First-principles data

Q: What does r2SCAN+rVV10 give for Ba3Cd2Sb4 in C2/m?
A: The plasmonic quality factor −ε1/ε2 at 532 nm is 0.00, the R at 532 nm is 44 %, the light transmittance τv of a layer of thickness 10 nm under daylight illumination is 29 % and the polarised reflectance contrast ΔR at 532 nm is 3 points.